1. cassiterite (SnO2), pair made of Al incorporated on the Sn sublattice and Al incorporated on the Sn sublattice, charge -1, spin 1/2, about Cs symmetry, nucleus: Sn with 6 O at 2.05 to 2.10 Å, 4.69 Å from the atom with the most spin, mean of 2 alike: hybrid DFT (HSE06) (remark: the isotropic part lacks core polarization) smallest-magnitude principal value of the ¹¹⁹Sn hyperfine tensor 10.2 MHz, ¹¹⁹Sn hyperfine A-tensor eigenvalue with the second-largest absolute value 13.7 MHz, principal ¹¹⁹Sn hyperfine coupling constant of largest magnitude 13.7 MHz
2. alpha-quartz SiO2, pair made of Sn incorporated on the Si sublattice and Sn incorporated on the Si sublattice, charge -1, spin 1/2, about C1 symmetry, nucleus: Sn with 4 O at 1.93 to 1.97 Å, part of the defect, 1.97 Å from the atom with the most spin: hybrid DFT (HSE06) (remark: a lower, rearranged state exists; the isotropic part lacks core polarization) smallest-magnitude principal value of the ¹¹⁹Sn hyperfine tensor -2141 MHz, ¹¹⁹Sn hyperfine A-tensor eigenvalue with the second-largest absolute value -2169 MHz, principal ¹¹⁹Sn hyperfine coupling constant of largest magnitude -2347 MHz